DFT results

triclinic Be3LaH9 in P1, no. 1 / r2SCAN / bulk modulus B 34 GPa
Sr2Si5N8 in Cc / r2SCAN / bulk modulus B 174 GPa